* AlRu₃Ti₂ (space group Cmmm): r²SCAN N(E) within ~0.2 eV of EF 0.459 states/eV per atom, unscreened plasma energy averaged over polarisation directions 4.427 eV, orientationally averaged ρλ figure of merit 12.72 10⁻¹⁶ Ω m²
* In₂AlMgSr₂ (space group Cm), +1.5% uniaxial strain along [010]: MS-PBEl N(E) within ~0.2 eV of EF 0.411 states/eV per atom, strain energy Es 1.618 meV/atom, uniaxial stress (tension positive) 0.860 GPa
* VHfSc₂O (space group P4/mmm): LAK (remark: not the ground state) N(E) within ~0.2 eV of EF 0.645 states/eV per atom, spin polarization near EF -16.09 %, highest spin magnetic moment among all atomic sites 1.904 μB
* VCu₂MgTe₄ (space group I-42m): GGA-PBEsol N(E) within ~0.2 eV of EF 0.429 states/eV per atom, spin polarization near EF 99.07 %, highest spin magnetic moment among all atomic sites 1.282 μB
* Zn₂Cd₂LaBa (space group P-3m1): optB88-vdW N(E) within ~0.2 eV of EF 0.924 states/eV per atom
* InPt₂MgBa (space group I-4m2): GGA-PBEsol N(E) within ~0.2 eV of EF 0.475 states/eV per atom, Hill-averaged shear modulus GH 24.10 GPa, Hill Young's modulus EH 65.72 GPa, stiffness matrix element C11 104.0 GPa, stiffness matrix element C12 54.88 GPa, stiffness matrix element C13 71.94 GPa
* AgW₂Ta₂ (space group I4/mmm): LAK (remark: doubtful: it relaxed to a cell whose proportions differ from the given one's by over 8%) N(E) within ~0.2 eV of EF 0.888 states/eV per atom
* AlGa₂As₃ (space group P-3m1): WC N(E) within ~0.2 eV of EF 0.500 states/eV per atom
* Ti₂LaBaO₆ (space group P4/mmm): GGA-PBEsol N(E) within ~0.2 eV of EF 0.257 states/eV per atom, Hill-averaged shear modulus GH 103.6 GPa, Hill Young's modulus EH 262.9 GPa, stiffness matrix element C11 334.7 GPa, stiffness matrix element C12 119.2 GPa, stiffness matrix element C13 110.9 GPa
* AlCo₃Sc₂ (space group R-3m): GGA-PBEsol N(E) within ~0.2 eV of EF 1.202 states/eV per atom
* Co₄Fe₃Ge (space group P4/mmm), at 8 GPa: vdW-DF2 N(E) within ~0.2 eV of EF 0.761 states/eV per atom, spin polarization near EF -55.53 %, highest spin magnetic moment among all atomic sites 2.759 μB
* AgV₃ (space group Cmmm), on the lattice of V3Zn: GGA-PBEsol N(E) within ~0.2 eV of EF 0.908 states/eV per atom, average Fermi velocity 3.203 10⁵ m/s, unscreened plasma energy averaged over polarisation directions 5.298 eV, orientationally averaged ρλ figure of merit 7.852 10⁻¹⁶ Ω m²
* Ni₂ZrSc (space group Fm-3m): HSE N(E) within ~0.2 eV of EF 0.651 states/eV per atom, average Fermi velocity 5.029 10⁵ m/s
* AuY₃Mg₃Si₂ (space group P-62m): HSEsol N(E) within ~0.2 eV of EF 0.199 states/eV per atom
* ordered Mg₁.₅Zn₀.₅Ag (space group P4/mmm): MS-PBEl N(E) within ~0.2 eV of EF 0.299 states/eV per atom
* Ni₅SiAs (space group P4/mmm), -0.5% uniaxial strain along [001]: SCAN+rVV10 N(E) within ~0.2 eV of EF 0.534 states/eV per atom
* AlMgCu₆ (space group P-6m2): r2SCAN+D4 (remark: doubtful) N(E) within ~0.2 eV of EF 0.311 states/eV per atom
* In₂B₂PSb₃ (space group R3m): r²SCAN N(E) within ~0.2 eV of EF 0.143 states/eV per atom
* Ag₂Mo (space group R-3m): HSE N(E) within ~0.2 eV of EF 0.550 states/eV per atom, average Fermi velocity 7.558 10⁵ m/s
* CuAgZn (space group I4mm): HSE N(E) within ~0.2 eV of EF 0.224 states/eV per atom
* Al₄NbZr (space group F-43m), +1% biaxial strain in the (001) plane, other dimensions held: r²SCAN N(E) within ~0.2 eV of EF 0.371 states/eV per atom, strain energy Es 3.471 meV/atom, mean in-plane normal stress in the tension-positive convention 3.252 GPa
* AlCuNiTi (space group P-6m2), on the lattice of ZrNiCuAl: GGA-PBEsol N(E) within ~0.2 eV of EF 0.703 states/eV per atom
* FePtNi (space group I4mm): HSE (remark: doubtful: it relaxed to a cell whose proportions differ from the given one's by over 8%) N(E) within ~0.2 eV of EF 0.268 states/eV per atom, spin polarization near EF -30.26 %, Hill-averaged shear modulus GH 85.62 GPa, Hill Young's modulus EH 223.9 GPa, stiffness matrix element C11 313.7 GPa, stiffness matrix element C12 115.3 GPa
* Sc₃S₂ (space group R-3m): HSE N(E) within ~0.2 eV of EF 0.567 states/eV per atom